Computed values

DFT (r2SCAN) gives a neutral Ga vacancy in Y2ScGa2 (P4/mbm) (30-atom cell) a displacement d_max of the most displaced host atom of 0.180 Å.
hybrid DFT (HSE06) gives a neutral Zr vacancy (site 2 of 2) in a sheet of Zr3TaSe8 (36-atom cell) a WF of 6.12 eV.
HSEsol+SOC predicts that the (001) facet of NiGe (P4/nmm, No. 129) (slab thickness = 4.8 Å) has a computed VBM–CBM gap of 0.00 eV.
DFT (PBEsol) gives the neutral point defect V_Al (site 4 of 4) in MnAl5 (P2_1/m, No. 11) (periodic cell with 36 atoms) an electronic DOS in a window of about ±0.4 eV centered on the Fermi energy of 0.584 states/eV per atom, a spin polarisation near the Fermi level of -12.18 %, a cell spin magnetic moment of 2.455 μB and a max. atomic spin moment ms of 1.373 μB.